Calculated properties

r2SCAN+rVV10 run on rs-GaN with 16.7 cation% Cr, stress-free, one quasi-random Ga40Cr8N48 cell (remark: an electronic state is unsure) finished: volume per cation site = 18.58 Å³, net spin magnetic moment of the simulation cell, parallel initial spins = 24 Bohr magnetons
HSE06 run on interstitial H in the HfSiO4/Si(001) interface region, 7.9 Å into the Si from interface 2, the lower (001) face of Si against HfSiO4, bonded to 2 Si at charge +1, bonded to 1 Si at charge -1 (remark: one site in one model; this method missed its lab check; includes rebonding) finished: ΔQ = (Σ mi ΔR_i²)^½ between charge states +1 and -1 = 5.2 amu^½ Å
HSE06-D3(BJ)//r2SCAN+rVV10 run on H-terminated Ge(100)-(2×1) (one H per dimer atom), etch step (*Ge)Ge(OH)3 + HF(g) → *GeH + GeF(OH)3(g) (HF breaking the last Ge-Ge back bond; once the site has reacted with 2 H2O), 1.28 nm² cell (remark: r2SCAN+rVV10 missed its lab check on barriers) finished: activation energy from the adsorbed state = 2.07 eV, ΔETS vs. isolated reactants = 1.54 eV
rev-vdW-DF2 run on CCHCHC(C)C(ads) on O-precovered Ir(211) with an O areal density of 3.7 × 10^14 cm⁻², 1.09 nm² cell finished: shortest C–Ir bond length between adsorbate and surface = 1.94 Å, d_max(C-C) within the adsorbate = 1.44 Å, longest intra-adsorbate C-H bond length = 1.10 Å
G0W0@ωB97X-D3(BJ)//ωB97X-D3(BJ) run on gaseous Zn(NEtMe)2, name: bis(ethylmethylamido)zinc finished: IE of occupied level 1, numbered from the top with degenerate levels merged = 7.8 eV
optB88-vdW//rev-vdW-DF2 run on the reaction WO2Cl2(g) + 2 NH3(g) → W(s) + N2(g) + 2 HCl(g) + 2 H2O(g) (remark: this method missed its lab check, putting depositions too far uphill) finished: ΔE_rxn (electronic) = 2.70 eV, reaction free energy at 200 °C with each gas at 1 bar = 1.22 eV, reaction free energy at 300 °C with each gas at 1 bar = 0.96 eV, reaction free energy at 400 °C with each gas at 1 bar = 0.70 eV
HSE06 on r2SCAN geometries run on amorphous indium gallium zinc oxide with an atomic ratio of In:Ga:Zn = 1:2:1, In atom (with a share of the trapped electrons; neighbours O at 2.07, 2.16 and 2.23 Å; nearest metal Ga at 2.64 Å; 1.25 Å from the defect) at an O vacancy (charge 0; the missing O was bonded to 1 In, 1 Ga and 1 Zn; nearest metals In at 1.3 Å, Ga at 1.7 Å, Zn at 3.2 Å, In at 3.4 Å and Zn at 3.5 Å) (remark: such values missed their lab check, which had only other elements; a learned potential made the glass; includes a lasting rearrangement of the glass) finished: ¹¹⁵In C_Q = -417 MHz, quadrupolar asymmetry = 0.74
RPBE + defect scattering theory run on LuSi in Cmcm, interstitial N next to a vacancy of Lu, in a hole beside the vacant site (remark: not checked against measurements; probably only metastable against splitting into two defects) finished: isotropic average of the dilute-limit defect resistivity per at.% = 64.2 μΩ cm per at.%
HSE06 run on cubic indium(III) phosphide in No. 216, point defect As_{In}, net spin 0 μB at charge +2 and 1 μB at charge +1 (remark: from an extrapolated curve; such barriers missed their lab check, and real ones can be far lower) finished: Eb,n (classical, CC diagram, q = +2 before capture) = 0.22 eV
LAK with a full core hole on r2SCAN geometries run on amorphous indium gallium zinc oxide with an atomic ratio of In:Ga:Zn = 4:2:3, O atom (neighbours Ga at 1.84 Å (which has 4 O), Ga at 1.86 Å (4 O), In at 2.12 Å (6 O)), defect-free, quenched sample 5, 1 eV broadening, energy scale calibrated to ZnO's measured peak (remark: such values missed their lab check; a learned potential made the glass) finished: rising-edge energy at 0.25 Mb in the O K-edge absorption spectrum = 532.54 eV, spectral centroid Ec of the oxygen K-edge absorption in the range 528 to 548 eV = 538.73 eV, oxygen K-edge absorption peak energy (1st of 2 peaks) = 534.0 eV, energy of the 2nd of 2 maxima in the oxygen K-edge X-ray absorption spectrum = 538.1 eV
r2SCAN run on OsAl intermetallic in No. 221, freestanding 1.05 nm thick membrane with (100) surface orientation, made, 7 atomic layers, both faces Al-terminated, 300 K, current along [011] (remark: not checked against measurements) finished: width-normalized ballistic conductance at ΔEF = -0.2 eV = 13.2 G₀/nm, width-normalized ballistic conductance at ΔEF = -0.1 eV = 13.2 G₀/nm, width-normalized ballistic conductance at ΔEF = +0.1 eV = 10.2 G₀/nm, width-normalized ballistic conductance at ΔEF = +0.2 eV = 7.94 G₀/nm
r2SCAN on r2SCAN+rVV10 geometries run on AlN(10-10) with coadsorbed NH2 and H, one on each first-layer Al and N atom, respectively, surface N atom (bonded to H and Al, and to W of the adsorbate; 0.2 Å above the adsorbate-free surface's top heavy atom) beside intact adsorbed WF6, coverage 1.08 per nm² (remark: at best metastable, as a reacted form is lower; a bond of the surface opens) finished: initial-state Bader charge of N (no core hole) = -1.52 e, Bader charge on N in the core-hole state, including the charge of the hole = -1.34 e
HSE06 run on monoclinic HfO2 in P21/c, C on O's site next to S on O's site, charge -1, spin 1/2, on the O site with 4 Hf at a mean 2.20 Å and the O site with 3 Hf at a mean 2.08 Å, about C1 symmetry, nucleus: Hf with 6 O at 2.10 to 2.23 Å, 1 C at 2.20 Å and 1 S at 3.02 Å, 2.2 Å from the atom with the most spin (remark: this charge is never the stable one; the isotropic part lacks core polarization) finished: ¹⁷⁷Hf HFC principal value Aii (lowest in magnitude) = -5.81 MHz, ¹⁷⁷Hf A-tensor eigenvalue of intermediate magnitude = -8.29 MHz, ¹⁷⁷Hf A-tensor eigenvalue of largest magnitude = -8.89 MHz
HSE06 on r2SCAN geometries run on interstitially incorporated Co in amorphous TeO2, charge +2, Fermi level at mid-gap, mean over cells' lowest sites (remark: not checked against measurements; a learned potential made the glass) finished: formation energy with μ_Co set to the energy of an isolated Co atom = -4.82 eV
TASK on r2SCAN geometries run on cubic SrTiO3 (Pm-3m) containing 6.2×10²⁰ cm⁻³ substitutional Ce on Ti sites (3.7% site fraction), periodic array of neutral dopants, at the undoped r2SCAN lattice, no spin-orbit coupling (remark: not checked against measurements; forms that distort the whole host were lower) finished: shift of the lowest split CBM level upon doping = 0.033 eV, lowest-sublevel spectral weight of the split conduction band minimum (CBM) = 81 %, dopant-induced shift of the second-lowest CBM sublevel = 0.323 eV, spectral weight of the second-lowest sublevel of the split CBM = 17 %
PBEsol run on Pt in Fm-3m, (5 -1 1) surface, unreconstructed, vicinal to (100) (remark: not checked against measurements) finished: surface energy per unit area = 2.2 J/m²